DFT results

bilayer of α-In2Se3-type Ga2S3 (fourfold side down) sliding from AbBcA BaAcB to AbBcA CbBaC stacking, sites lettered from the bottom, anions in capitals by DFT-LDA (remark: not checked against measurements; a change to the β form may be easier than sliding) => sliding barrier (out of AbBcA BaAcB stacking) 16.09 meV per unit cell, sliding barrier per area (out of AbBcA BaAcB stacking) 1.471 meV/Å², sliding barrier (out of AbBcA CbBaC stacking) 12.93 meV per unit cell
2L α-In2Se3 (tetrahedral sides inward, AcBbA/BcCaB → AcBbA/CaAbC sliding), at -4% biaxial strain, sites lettered from the bottom, anions in capitals by rev-vdW-DF2 (remark: not checked against measurements; a layer's own planes slip at some shifts, so it may keep its form only by symmetry; sensitive to the choice of valence shells; a change to the β form may be easier than sliding) => sliding barrier 15.87 meV per unit cell, sliding barrier per area 1.208 meV/Å²
parallel bilayer WSe2 on the sliding pathway with initial state AbA BcB and final state AbA CaC, under a vertical pressure of 1 GPa, sites lettered from the bottom, anions in capitals by rev-vdW-DF2 (remark: not checked against measurements; sensitive to the choice of valence shells) => sliding barrier 23.07 meV per unit cell, sliding barrier per area 2.448 meV/Å², peak interlayer shear stress 648 MPa